PBEsol+SOC run on Co1 Ge1 Mg1 Ru1 (space group F-43m, No. 216), (110) facet, 6.3 Å film finished: net spin moment = 0.20 μB per atom